Computed values

We ran r2SCAN+D3(BJ) on trigonal HfPt2S2Se4 (No. 156) and found that its cell volume per atom is 21.9 A^3/atom. When orthorhombic Li4CuNBrCl (No. 44) ((010) plane strained biaxially by +1%) is calculated with GW (G₀W₀@r2SCAN), the theoretical direct band gap is 2.221 eV.